At the HSE level, Zr3GeO8 (space group I-42m, #121) shows an E_f of -3.12 eV atom⁻¹.
At the r²SCAN+U+rVV10 level, Ni18O17(OH)2 (space group R-3m, #166) shows a modulus of rigidity of 95 GPa and a modulus of elasticity in tension of 242 GPa.